crystal  space group  experimental value  functional  remark  theoretical band gap [eV]
La10MgGa9O30  P-1  -  DFT-r2SCAN  -  0.00
KCuSc2S4  Cmcm  -  DFT-r2SCAN  -  0.91
C17H16O  P21  -  DFT-HSE06  -  4.14
NaBa4Ge3S10Cl  P63  band gap 3.49 eV  DFT-HSE06  -  3.02
NiPd2As2  Ibam  -  DFT-r2SCAN  -  0.00
Pu2Cl8F  P-1  -  DFT-HSE06  -  1.89
Ba3Pd4Bi2  C2/m  -  r2SCAN+rVV10  -  0.00
Li4TiSe4  I-42m  -  DFT-HSE06  -  2.96
Y6Pd5Ga  Cmmm  -  DFT-r2SCAN  -  0.00
Ba2Cu2NiF12  P-1  -  r2SCAN+U  -  0.42
Sr3Ti2TaO9  P-3m1  -  r2SCAN+U  -  0.00
Ra2NiPoO6  R-3m  -  r2SCAN+U  -  1.17
Y2CuAuGe2  P3m1  -  DFT-r2SCAN  -  0.00
Ba3Ge2Bi  Pmc21  -  DFT-HSE06  -  0.00
B2 MgAg  Pm-3m  band gap 0 eV (metallic, no gap)  DFT-r2SCAN  -  0.00
Ba2CaGaTe5  Cmc21  -  DFT-HSE06  -  0.55
Sn2OF5  C2/m  -  DFT-HSE06  -  3.32
DySbI6  C2  -  DFT-HSE06  4f levels left out  3.02
NaPaF6  Fm-3m  -  DFT-r2SCAN  -  5.07
CuC4N10H10Cl2  P-1  -  DFT-HSE06  -  3.33
CaAl2O(BO3)2  R-3c  -  DFT-HSE06  -  6.59
NaLiThS3  P21/m  -  DFT-HSE06  -  3.28
TiTa2O6  C2/m  -  DFT-HSE06  -  0.00
Na5AgGe2S7  C2/c  -  DFT-r2SCAN  -  2.28